Ba<sub>2</sub>Ga<sub>3</sub>Si (Amm2)
functional: WC
V/N: 27.1 A^3/atom

In5Sb3Se3 (Pmm2)
functional: GAM
V/N: 37.5 A^3/atom